Ti5Ru3 (P4/mmm) | SCAN+rVV10 | DOS near EF (about ±0.2 eV): 0.702 states/eV per atom
orthorhombic FeNi4 (Immm, No. 71), +3% biaxial strain in the (100) plane | PBEsol | DOS near EF (about ±0.2 eV): 1.209 states/eV per atom | spin polarization near the Fermi level: -72.20 % | maximum site-projected spin moment: 2.736 μ_B | E_strain: 25.17 meV atom⁻¹ | avg. in-plane stress (+ = tension): 12.14 GPa